Calculated properties

IrSi in Pnma, no. 62, Rh diffusion via vacancies, starting pair Rh_Si–V_Si, lowest pair with Rh at Ir's site, cell axes with b < a < c, elemental or spontaneous-vacancy rich limits, no competing compounds by RPBE on r²SCAN geometries (remark: the same calculation in r2SCAN missed its lab check; an upper bound; diffusion in real samples may be far faster) → activation energy of diffusion with equilibrium vacancies (Ir-rich) 2.13 eV, activation energy of diffusion with equilibrium vacancies (Si-rich) 3.46 eV
the reaction Al(CH3)2Cl* + CuI* → Al(CH3)2ClI* + Cu* on Al/Cu-terminated θ-CuAl2(101) by rev-vdW-DF2 (remark: this method puts whole depositions too far uphill) → reaction energy (each species adsorbed separately) 0.38 eV
InAs (110) surface, no adsorbates, etch step *AsH2 + *AsH → *As + AsH3(g) (AsH3 forming from AsH2 and a neighbouring AsH; once the site has reacted with 3 HBr), 1.57 nm² surface cell by ωB97M-V//r²SCAN+rVV10 (remark: not checked against measurements; other bonds change too; the initial surface may have a lower form) → reaction energy (to the separated products, at the best site found) 0.48 eV
hydrolytic cleavage of the Si-O linkage of Si(C6H5)(OH)2-OSiH3 by water, assisted by H3PO4(aq) (cluster model, low-k film or silane monolayer), 1 M etchant, 3 more waters treated explicitly, associative channel by PBE0-D3(BJ)/SMD//B3LYP-D4 (remark: this method missed its lab check; in ωB97M-V/SMD it lies below a neighboring minimum, so is no barrier from that side) → Gibbs energy of the second transition state relative to the separated reactants (2 H transfers, 25 °C) 75.9 kJ/mol, Gibbs energy of the third transition state relative to the separated reactants (Si-O breaks and H transfer, 25 °C) 73.6 kJ/mol
hydroxylated wurtzite ZnO(0001), with 5.6 bridging OH per nm², Cl atom (bonded to Hf) of intact adsorbed HfCl4, coverage 0.92 per nm² by r²SCAN+rVV10 (remark: the slab has an unscreened polarization field; a bond of the surface opens) → bond length Cl-Hf 2.33 Å, height above the adsorbate-free surface's top heavy atom 3.9 Å
extra carbon atom in an interstitial position near the Al2O3/SiC(0001) boundary (4H polytype), 3.1 Å past interface 1 into amorphous Al2O3 on the 4H-SiC(0001) Si face, bonds to 1 Al and 2 O when charged +2, to 4 Al when charged -4 by HISS (remark: one site in one model; includes a wider rearrangement of the stack; the defect moves or rebonds away from this site; its depth differs with its charge; the same calculation in HSE06 missed its lab check) → transition level above valence band of 4H-SiC (0/-3) 2.03 eV
F-terminated monoclinic HfO2(001) (7.6 bridging F/nm²), surface O atom (bonded to 2 Hf, and to Zr of the adsorbate; 0.2 Å below the adsorbate-free surface's top heavy atom) beside intact adsorbed ZrCl4, 0.95 nm⁻² coverage by r²SCAN on r²SCAN+rVV10 geometries (remark: one of several forms of this termination; the surface is metastable, as it has a lower form) → Bader charge of O (ground state) -1.27 e, Bader charge of O (with the core hole, counting its charge) -0.78 e
Zn4SeS3 in P-43m, no. 215, point defect Sb_Zn, chemically ordered alloy by r²SCAN with HSE06 band edges → highest stable charge 2 e, lowest stable charge -1 e
AlMo3 in Pm-3n, no. 223, Mn diffusion via vacancies, occupying the Mo lattice site, associated with a missing Mo atom by PBEsol on r²SCAN geometries (remark: not checked against measurements; an upper bound; activation energies built on it missed their lab check) → migration barrier (along [010]) 2.95 eV, upper bound on the migration barrier (in all three dimensions) 2.95 eV, top of the highest hop in which the guest moves (above the lowest guest-vacancy pair) 2.48 eV
the reaction Ir(Cp)* + O* → Ir* + cyclo[CH(O)CHCHCHCH]* on Ir(100) by RPBE//rev-vdW-DF2 (remark: the saddle is only one stage's, and another may be higher; DFT didn't follow the whole path; the saddle is mainly another motion than the bond's breaking) → activation barrier from the separately adsorbed reactants 2.29 eV
In-Ga-Zn oxide (amorphous, 1:1:4 metal atomic ratio), H atom (neighbours In at 1.83 Å (which has 5 O), In at 2.06 Å (4 O), Zn at 2.16 Å (4 O); nearest O at 2.34 and 2.51 Å) at interstitial H (charge -1; as H on metal; nearest metals In at 1.8 Å, In at 2.1 Å, Zn at 2.2 Å, Zn at 2.4 Å and Zn at 3.2 Å) by DFT (r2SCAN) (remark: such values missed their lab check, which had only other elements; a learned potential made the glass; usually not the lowest form at this charge) → quadrupole coupling C_Q of ²H 0.037 MHz, field-gradient asymmetry η 0.65
O interstitial in amorphous In-Ga-O (In:Ga = 3:1), site average by DD-PBE0 (remark: a learned potential made the glass; not checked against measurements; it may sooner change its charge at most sites; a lower hop is often missed) → lowest single-hop barrier (charge 0, the O-O bond passes to another pair of O) 1.48 eV